Computed values

crystal; symmetry; system; functional; surface formation energy [J/m²]
SrHf3N4; R-3m; (0001) surface; r2SCAN; 1.10